DFT results

r²SCAN gives an In atom (bonded to 5 O at 2.01 to 2.26 Å) in amorphous In-Zn oxide (In:Zn = 5:1) (defect-free, quenched sample 5) (remark: such values missed their lab check, which had only other elements; a learned potential made the glass; the sign means little, as η is near 1) a quadrupole coupling C_Q of ¹¹⁵In of 246 MHz and a field-gradient asymmetry η of 0.92.
r2SCAN+rVV10 predicts that low quartz SiO2(0001) with 9.7 F per square nanometre plus 0.7 adsorbed HF per square nanometre (1.44 nm² surface cell) (remark: a rebuilt layer, which a real surface needn't reach) has a mean Bader charge before the modification (surface Si bonded to 1 F of the added atoms) of 3.37 e, a mean Bader charge after the modification (surface Si bonded to 1 F of the added atoms) of 3.37 e, a mean length of the intact back bonds to O before the modification (surface Si bonded to 1 F of the added atoms) of 1.614 Å and a mean length of the intact back bonds to O after the modification (surface Si bonded to 1 F of the added atoms) of 1.608 Å.
rev-vdW-DF2 gives the reaction TiO(CH3CH(CH3)O)* → TiO* + CH3CH(CH3)O* on N/Ti-terminated TiN(100) (remark: this method puts whole depositions too far uphill) a reaction energy (each species adsorbed separately) of 1.43 eV.
r2SCAN+rVV10 predicts that O3 adsorbed on the clean m-ZrO2(001) surface (molecularly adsorbed at 0.93 per nm²) (remark: the surface is metastable, as it has a lower form; at best metastable, as a reacted form is lower in r2SCAN+rVV10; a bond of the surface opens) has a shortest bond from adsorbate O to surface Zr of 2.19 Å, a shortest bond from adsorbate O to surface O of 1.46 Å and a largest change in O-O bond length on adsorption of 0.219 Å.
r²SCAN gives a free-standing 0.6 nm diameter [2-1-10] nanowire of Al3Ir (P63/mmc) (8 atoms per repeat, as Al6Ir2) a mean change in bond length on relaxing from the ideal cut of -1.4 % and a largest distance between nuclei across the wire of 4.8 Å.
r2SCAN ΔSCF on r2SCAN+rVV10 geometries predicts that an O atom (in C2H3O; bonded to C, and to 3 Ta of the surface) of reacted acetic acid (split into C2H3O (on Ta), O (on Ta) and H (on Ta)) on bare θ-TaN(0001), ending in Ta (adsorbed at an areal density of 1.12/nm²) (remark: its lab check passed, but had no case like this; the surface is metastable, as it has a lower form; other products may be lower) has a core-level O 1s binding energy (from the Fermi level, calibrated to one measured line) of 532.27 eV.
rev-vdW-DF2 predicts that Mn_Mo + H adatom pair in a suspended 2H-MoTe2 monolayer has a most stable charge with Fermi level in mid gap of 0.00 e.
r2SCAN+rVV10 with HSE06 band edges + a hydrogenic model with r2SCAN's band mass gives Cu_i in ordered AlSb0.5As0.5 (P-4m2, No. 115) (alloy with ordered site occupancies) (remark: a lower state may be missing; spin-orbit coupling matters here, and is left out; less sure for a partly filled d or f shell) a transition level above valence band (+1/0) of 1.31 eV and a transition level below conduction band (+1/0) of 0.02 eV.
LDA on r2SCAN+rVV10 geometries predicts that an isolated TiO2(101) slab of 6 cation layers cleaved from bulk anatase (I41/amd) (p(2×1), clean surfaces, 1 substitutional Al at Ti sites with 1 F at O sites per 39 Å² cell, dopants in the second cation layer from the surface) (remark: the same calculation in r2SCAN+rVV10 missed its lab check) has a segregation energy from the film's middle (negative if favorable) of -0.062 eV per Al.
LDA predicts that a bilayer of α-In2Se3-type Al2Te3 (fourfold side down) on α-In2Se3-type Al2Te3 (fourfold side up) in AcBbA AbBcA stacking (atomic planes listed from the bottom, A/B/C for anions and a/b/c for cations) (remark: not checked against measurements) has an energy relative to AcBbA BcCaB stacking of 75.32 meV per unit cell and an interlayer spacing between the facing atomic planes of 4.202 Å.
PBEsol at r2SCAN's lattice gives the Si_Hf–V_O pair in ordered Hf0.5Zr0.5O2 (Pc, No. 7) (polar orthorhombic phase, Hf and Zr in alternate (001) planes, charge 0, at a 3-fold site of O, C1 symmetry, atom: the defect's Si, with 3 O and 1 Hf as neighbours) (remark: the structure may be metastable in r2SCAN) a single-atom (Einstein) wavenumber (stiffest axis, with all other atoms held) of 481 cm-1.
optB88-vdW//rev-vdW-DF2 gives the reaction CH2CCHC* → CHCCHC* + H* on Al/Ru-terminated RuAl(110) (remark: not checked against measurements) a reaction energy (each species adsorbed separately) of -0.25 eV.
r²SCAN gives ZrN (Fm-3m, No. 225) (relaxed [111] tensile loading at a fixed hydrostatic pressure of 8 GPa, with the pressurized crystal as the stress and strain reference) (remark: not checked against measurements; in r2SCAN an instability sets in before the peak) an ideal tensile strength (first peak of the true stress) of 105.0 GPa and an engineering tensile strain at the peak stress of 42.5 %.
optB86b-vdW predicts that a ZrSSe (S-Zr-Se from the bottom) on ZrS2 bilayer sliding from AbC AcB to AbC BaC stacking (stacking notation starts at the bottom, capitals mark anions, common in-plane lattice imposed on the layers) (remark: not checked against measurements; sensitive to the choice of valence shells) has an interlayer binding energy (in AbC BaC stacking) of 20.75 meV/Å², a sliding barrier (out of AbC BaC stacking) of 12.33 meV per unit cell, a sliding barrier per area (out of AbC BaC stacking) of 1.051 meV/Å², a sliding barrier (out of AbC AcB stacking) of 11.25 meV per unit cell and a peak interlayer shear stress (out of AbC BaC stacking) of 244 MPa.
rev-vdW-DF2 with HSE06 band edges gives Sr_In in wurtzite InN (P6_3mc, No. 186) (chemical potentials referenced to the elemental phases) (remark: an unsure finite-size correction; not checked against measurements) a formation energy with Fermi level in mid gap of 0.48 eV and a most stable charge with Fermi level in mid gap of 0.00 e.
r2SCAN+rVV10 predicts that layered hexagonal AlN co-doped with 8.33 cat% Mg and 8.33 cat% Ti, held flat (epitaxially strained to the (0001) plane of the wurtzite phase at +1% biaxial strain, single Al40Mg4Ti4N48 SQS) has an effective coordination number of N of 3.9 and a mean bond length of N of 1.873 Å.
HSE06 on r2SCAN geometries predicts that an O atom (neighbours Zn at 1.99 Å (which has 4 O), Zn at 2.01 Å (4 O), Zn at 2.01 Å (4 O), In at 2.08 Å (4 O); 2.63 Å from the defect) at an O vacancy (charge 0; the missing O was bonded to 2 In and 1 Zn; nearest metals In at 1.6 Å, Zn at 1.6 Å, In at 2.1 Å, Zn at 2.9 Å and Zn at 3.2 Å) in amorphous In-Zn-O with In:Zn = 1:2 (remark: such values missed their lab check; a learned potential made the glass) has a quadrupole coupling C_Q of ¹⁷O of 2.41 MHz and a field-gradient asymmetry η of 0.76.
r²SCAN gives interstitial Cl diffusion in CoSi (P2_13, No. 198) (remark: not checked against measurements; the small cell strains the interstitial, raising its energy; the small cell strains the saddle, raising its energy; an unconverged hop may be higher; a lower path may have been missed) a migration barrier for diffusion in three dimensions (without zero-point energy) of 0.68 eV and a migration barrier for diffusion in three dimensions (with zero-point energy) of 0.66 eV.
LAK on r2SCAN geometries gives an O atom (bonded to 3 In; to 4 In without the defect; 2.92 Å from the defect) at an O vacancy (charge +2; the missing O was bonded to 3 In and 1 Ga; nearest metals Ga at 2.2 Å, In at 2.3 Å, In at 2.8 Å and Ga at 3.9 Å) in amorphous In-Ga-Zn oxide (In:Ga:Zn = 10:1:1) (remark: such values missed their lab check; a learned potential made the glass; includes a lasting rearrangement of the glass) a quadrupole coupling C_Q of ¹⁷O of -3.82 MHz.
r2SCAN with a full core hole predicts that an O atom (of a hydroxyl; neighbours Ga at 2.04 Å (which has 5 O), Zn at 2.19 Å (5 O), In at 2.21 Å (7 O); H at 0.974 Å; 0.97 Å from the defect) at interstitial H (charge +1; as a hydroxyl; nearest metals Zn at 2.3 Å, Ga at 2.4 Å, In at 2.6 Å, Ga at 3.0 Å and In at 3.0 Å) in a-In–Ga–Zn–O with cation ratio In:Ga:Zn = 3:2:1 (spectrum broadened by 1 eV, photon energies calibrated using the experimental ZnO peak) (remark: not checked against measurements; a learned potential made the glass) has a peak cross-section of the O K-edge absorption (1st of 3 peaks) of 1.26 Mb, a peak cross-section of the O K-edge absorption (2nd of 3 peaks) of 0.60 Mb and a peak cross-section of the O K-edge absorption (3rd of 3 peaks) of 0.47 Mb.
HSE06 (relaxed in HSE06) gives substitutional Cl on the O site in amorphous Ga-Zn-O (Ga:Zn = 5:1) (remark: a learned potential made the glass; not checked against measurements) a standard deviation over sites of the Fermi level, counted upwards from the conduction band minimum, at which the ion takes two electrons and parts into a neutral O vacancy and a distant ion (charge +1) of 0.34 eV.
HISS predicts that the Mg_Si–F_i pair in 4H-SiC (Si_h site, net magnetic moment 1 μB when the charge is -2 and 0 μB when it is -3) (remark: one charge is never the lowest (negative U); the pair isn't bound at some charges; such values missed their lab check) has a relaxation energy (charge -2, from the geometry of charge -3) of 0.70 eV, a Huang Rhys factor (charge -2, from the geometry of charge -3) of 14, an effective phonon energy (charge -2, along the -2/-3 configuration coordinate) of 48 meV, a relaxation energy (charge -3, from the geometry of charge -2) of 0.84 eV, a Huang Rhys factor (charge -3, from the geometry of charge -2) of 13 and an effective phonon energy (charge -3, along the -2/-3 configuration coordinate) of 59 meV.
PBEsol ΔSCF on r2SCAN+rVV10 geometries predicts that a Cl atom (bonded to 2 In of the surface) of reacted Cl2 (split into Cl (on O) and Cl (on In)) on In2O3(111) (bixbyite, clean surface) (adsorbed at an areal density of 0.56/nm²) (remark: its lab check passed, but had no case like this; other products may be lower) has a core-level Cl 2p3/2 binding energy (from the vacuum level of the adsorbate-free surface, calibrated to one measured line) of 203.54 eV.
RPBE//rev-vdW-DF2 predicts that AlH2(acac) adsorbed on Al-terminated Ni2Al3(10-11) (acac: acetylacetonate) (remark: the same calculation in rev-vdW-DF2 missed its lab check on binding energies; a bond is so stretched that an adsorbate may be little more than its pieces) has a harmonic free energy of adsorption at 10 Pa (200 °C) of 0.02 eV, a harmonic free energy of adsorption at 10 Pa (300 °C) of 0.35 eV and a harmonic free energy of adsorption at 10 Pa (400 °C) of 0.67 eV.